Computed values

According to DFT-HSE06, Pt on Zn's site in zinc-blende ZnSe in F-43m has a distance from the Pt atom to its nearest neighbour, Se (charge -2) of 2.38 Å and a displacement of the Pt atom from the lattice site (charge -2) of 1.18 Å.